formula & space group & functional & near-Fermi-level density of states (DOS, window half-width ≈ 0.4 eV) [states/eV per atom] \\
\hline
Co2Pt5NiSi8 (cobalt platinum nickel silicide) & Cm, monoclinic & r2SCAN & 0.240 \\